Q: What does HSE06 give for the (11-20) facet of LiNbO3-type ULiO3 (5.4 Å thin film)?
A: The largest local spin magnetic moment μ_spin is 0.799 μB.

Task: estimate the r²SCAN result for the (100) facet of Cu3NiPt2 (#12) (7.8 Å thin film).
Answer: density of states within about 0.2 eV of the Fermi energy 0.709 states/eV per atom

Q: What does SOGGA give for a neutral Cu vacancy (site 1 of 3) in Sr2Cu4Ga3Sn (P-4m2) (30-atom cell)?
A: The density of states within about 0.4 eV of the Fermi energy is 0.458 states/eV per atom.

Q: What does rev-vdW-DF2 give for Zn3Mg4 (#191)?
A: The density of states within about 0.4 eV of the Fermi energy is 0.318 states/eV per atom.

Task: estimate the TASK result for a neutral Al vacancy (site 1 of 3) in ScGa4Al3N8 (Cm) (32-atom cell) (remark: doubtful: the cell, or its vacuum, may be too small for this result).
Answer: net magnetic moment of the simulation cell (spin only) 1 μB and largest local spin magnetic moment μ_spin 0.386 μB

Q: What does PBEsol give for Be at the Mg position in ZnMgSi2P4 (#82) (on 1 of 5 sublattice sites)?
A: The substitution energy is 0.3 eV.

Task: estimate the PET-MAD-S 1.6 (machine-learned potential) result for a neutral Y monovacancy (12-fold site) in Pt5Y2Si2 (#123) (relative to the pure elements, supercell of 36 atoms).
Answer: defect formation enthalpy ΔHf 5.0 eV

Task: estimate the r²SCAN result for Cd2SiGePAs3 (#1).
Answer: formation energy -0.2 eV/atom